Simulation summary

Calculations on a neutral cobalt vacancy in ScCo2In in P4/mmm (32-atom host supercell) with PBEsol yield an average DOS within approximately ±0.4 eV of the Fermi level of 0.567 states/eV per atom.

Calculations on PdCu4 in C2/m with HSE06 yield an average DOS within approximately ±0.4 eV of the Fermi level of 0.234 states/eV per atom.

Calculations on the (10-10) surface of Sc2Pd3Al in P-3m1 (7.8 Å film) with PBEsol yield an E_surf of 1.59 J/m2.

With OFR2, we obtain for a neutral antimony vacancy (next to 2 Ga and 2 In) in In4Ga2As3Sb3 in Pm (24-atom simulation cell, with respect to the elemental phases) (remark: doubtful: it includes the strain energy of another functional's geometry) a formation enthalpy of 2.36 eV.

Calculations on the (100) face of Cu3In in I4/mmm (thickness t = 5.7 Å) with HSE06 (remark: doubtful) yield an average DOS within approximately ±0.2 eV of the Fermi level of 0.361 states/eV per atom.

With PET-OMat-S (machine-learned potential), we obtain for neutral carbon in an interstitial position in Ca3Cu4 in R-3 (Cu-rich case, periodic cell with 28 atoms) a formation enthalpy of 1.20 eV.

With r2SCAN, we obtain for Ti3Co5 in Pbam a lattice parameter a of 4.972 angstrom, a unit cell dimension b of 9.740 angstrom and a lattice parameter c of 4.112 angstrom.

With PBEsol, we obtain for a gallium substitutional on zinc (site 1 of 3) in RhPd4Zn5 in P4/mmm (1/20 substitution) an average DOS within approximately ±0.4 eV of the Fermi level of 0.291 states/eV per atom.

With HSE06, we obtain for the (11-20) face of FrScSe2 in P6_3/mmc (thickness t = 4.0 Å) an electron affinity χ of 1.93 eV.

With r2SCAN-L, we obtain for a barium substitutional on strontium (9-fold site) in Sr4Nb3O10 in I4/mmm (1/8 substitution) (remark: doubtful: it includes the strain energy of another functional's geometry) an energy of substitution of 0.14 eV.

Calculations on NdSc3O8 in Cm with PBEsol yield a volume per atom of 11.3 Å3/atom.

With PET-OMat-S (machine-learned potential), we obtain for the (11-20) face of Mg2InN in R-3m (thickness t = 9.6 Å) an E_surf of 1.07 J/m2.

With r2SCAN, we obtain for AlB2N3 in Pm a lattice parameter a of 4.815 angstrom, a unit cell dimension b of 2.731 angstrom and a lattice parameter c of 6.693 angstrom.

Calculations on Pb substituting for Mo in MoRu2Ni2 in I4mm (1 in 5) with r2SCAN-L yield an average DOS within approximately ±0.4 eV of the Fermi level of 1.283 states/eV per atom.

Calculations on the (010) face of CsTlTeSe2 in C2/m (thickness t = 8.1 Å) with r2SCAN yield an E_surf of 0.25 J/m2.

With r2SCAN+D3(BJ)-ATM, we obtain for the (010) face of tantalum(IV) oxide in P2_1/c (thickness t = 7.2 Å) an ionization potential (IP) of 4.40 eV.

With r2SCAN, we obtain for the (11-20) surface of NaYTl2Cl6 in R-3 (11.3 Å film) an E_surf of 0.29 J/m2.

With r2SCAN, we obtain for a cadmium substitutional on lithium in dilithium oxide in Fm-3m (2.5% Cd doping) a lattice parameter a of 4.645 angstrom, an average nearest-neighbor distance at the 4-coordinate dopant site of 2.272 angstrom and a volume change per atom of 4.842 %.

With HISS+SOC, we obtain for LaYAuSi3 in Fmmm an average DOS within approximately ±0.4 eV of the Fermi level of 0.262 states/eV per atom.

With SG4, we obtain for Ta3TiV6Cu2 in R3m (remark: doubtful: it includes the strain energy of another functional's geometry) a formation enthalpy of 0.00 eV/atom.

With PBEsol, we obtain for the (110) face of TiMnIrGe in F-43m (thickness t = 6.3 Å) a magnetic moment of 0.44 μ_B/atom.

Calculations on TlI3 in Pnma with HSE06 yield a formation enthalpy of -0.47 eV/atom.

Calculations on the (101) face of LaAgF4 in P4/mmm (thickness t = 6.6 Å) with HSE06 yield an ionization potential (IP) of 7.62 eV.

With PBEsol, we obtain for FeRhCu2 in I-4m2 a volume per atom of 12.1 Å3/atom.